First-principles data

According to CCSD(T)//ωB97X-D3(BJ), the dissociation of HfF₂ into HfF and F in the gas phase (remark: not checked against measurements; the spin-orbit correction may lower a closed shell slightly too much) has an energy required to break the bond at T = 0 K of 6.80 eV.
At the PBE0-D3(BJ)//ωB97X-D3(BJ) level, the gas-phase dissociation Ta(NtBu)F2 → Ta(NtBu)F + F (remark: not checked against measurements) shows an energy required to break the bond at T = 0 K of 6.54 eV.
At the ωB97M-V//ωB97X-D3(BJ) level, the gas-phase dissociation SiCl3(NMe2) → SiCl2(NMe2) + Cl (remark: not checked against measurements) shows an energy required to break the bond at T = 0 K of 4.81 eV.
At the B2GP-PLYP-D3(BJ)//ωB97X-D3(BJ) level, the gas-phase dissociation Nb(NtBu)Cl → Nb(NtBu) + Cl (remark: not checked against measurements) shows an energy required to break the bond at T = 0 K of 4.81 eV.
According to B2GP-PLYP-D3(BJ)//ωB97X-D3(BJ), the gas-phase dissociation InMe(nPr) → In(nPr) + CH3 (remark: not checked against measurements) has an energy required to break the bond at T = 0 K of 1.05 eV.
According to PBE0-D3(BJ)//ωB97X-D3(BJ), the gas-phase dissociation Mo(iPrCp)2H2 → Mo(iPrCp)2H + H (remark: not checked against measurements) has an energy required to break the bond at T = 0 K of 2.71 eV.
According to r2SCAN-D4//ωB97X-D3(BJ), the dissociation of ZrHF into ZrF and H in the gas phase (remark: not checked against measurements; a ground state's spin is unsure) has an energy required to break the bond at T = 0 K of 3.08 eV.
According to B2GP-PLYP-D3(BJ)//ωB97X-D3(BJ), the gas-phase dissociation CrO2Me2 → CrO2Me + CH3 (remark: not checked against measurements; the double hybrid and the other functionals disagree; spin-contaminated) has an energy required to break the bond at T = 0 K of 4.50 eV.
According to CCSD(T)//ωB97X-D3(BJ), the gas-phase dissociation MgCpH → MgH + Cp (remark: not checked against measurements) has an energy required to break the bond at T = 0 K of 3.75 eV.
At the CCSD(T)//ωB97X-D3(BJ) level, the gas-phase dissociation SH(OiPr) → SH + OiPr (remark: not checked against measurements) shows an energy required to break the bond at T = 0 K of 2.62 eV.
According to r2SCAN-D4//ωB97X-D3(BJ), the gas-phase dissociation NbF5(CO) → NbF5 + CO (remark: not checked against measurements) has an energy required to break the bond at T = 0 K of 0.34 eV.
According to r2SCAN-D4//ωB97X-D3(BJ), the dissociation of SnCl₃(NC₄H₈) into SnCl₂(NC₄H₈) and Cl in the gas phase (ligand: pyrrolidino) (remark: not checked against measurements) has an energy required to break the bond at T = 0 K of 2.98 eV.